Computed values

low quartz (silicon(IV) oxide), Si_i, charge +3, spin 1/2, about C1 symmetry, nucleus: O with 3 Si at 1.71 to 1.77 Å, 1.77 Å from the atom with the most spin
functional: PBEsol on HSE06 geometries
remark: this charge is never the stable one
isotropic ¹⁷O HFCC: -76.3 MHz
oxygen-17 anisotropic hyperfine constant b, defined by A∥ = a + 2b: -9.84 MHz
oxygen-17 quadrupole coupling constant (QCC): 5.63 MHz
atomic spin population (Voronoi partitioning): 0.068 electrons

monoclinic hafnium(IV) oxide, Pd_Hf, net spin 1 μB at charge -3 and 0 μB at charge -4
functional: DFT (r2SCAN)
remark: it has rearranged away from the named sites
configuration-coordinate difference ΔQ between the q = -3 and q = -4 equilibrium geometries: 13.13 amu^½ Å
largest single-atom relaxation between charge states -3 and -4: 1.13 Å

orthorhombic Lu3BC3 [Cmcm, No. 63], r2SCAN structure, axes a < b < c
functional: hybrid DFT (HSE06)
ballistic-limit conductance per cross-sectional area, current crossing the (111) plane: 0.0947 ×10¹⁵ S/m²

Si-terminated CoSi2(111) with P at the transition state for inward diffusion, 2.0 P atoms/nm², between its most stable site up to 2.58 Å deep and that 2.58 to 5.16 Å deep
functional: rev-vdW-DF2
remark: a whole plane shifted sideways, so it may depend on the slab's size; the saddle leads to a state with a displaced host atom
frequency ν of the stiffer of the two P vibrations perpendicular to the diffusion path, host held fixed: 375 cm-1

gas-phase reaction Al(CH3CH(CH2)CH3)2(MeCp) → Al(CH3CH(CH2)CH3)2 + MeCp
functional: r2SCAN+rVV10//PBE0-D3(BJ)
remark: not checked against measurements
ΔrH(298 K): 316.7 kJ/mol

unsupported 8-cation-layer Hf0.5Zr0.5O2 (100) slab cleaved from the monoclinic P21/c phase, Hf and Zr in alternate planes, bare
functional: HSE06 on r2SCAN+rVV10 geometries
remark: not checked against measurements; the k-mesh can miss a band edge
ionisation energy I (mean of top and bottom faces): 8.24 eV
depth of the conduction band minimum below the vacuum level, averaged over both faces: 3.20 eV
calculated electronic band gap (counting any surface states): 5.0 eV

gaseous TaCl(OH)⁻, triplet, anion of: chloro(hydroxo)tantalum
functional: ωB97X-D3(BJ)
remark: a ground state's spin is unsure
r(Ta-Cl): 2.379 Å
r(Ta-O): 1.901 Å
angle Cl-Ta-O: 180 deg

reaction MoO(acac)2* → MoO(acac)* + acac* on Mo(110), acac: acetylacetonate
functional: rev-vdW-DF2
remark: the barrier may be far too high, as the path may not begin at the reactant's lowest pose
breaking Mo-O bond distance at the TS: 2.65 Å
imaginary frequency of the transition state (magnitude, rigid slab): 14 cm-1
net Bader charge of the adsorbate at the transition state: -2.85 e
E_ZPE(TS) − E_ZPE(IS): 0.03 eV